Computed values

Crystal & Space group & Case & Functional & γ$_{surf}$ [J m-2] \\
\hline
β-cobalt aluminide(110) surface & - & 16.2 Å film & PET-OMat-S (machine-learned potential) & 2.08 \\
cubic strontium hydride (SrH$_2$) & Fm$\bar{3}$m & (311) facet, 10.6 Å film & DFT-PBE & 0.74 \\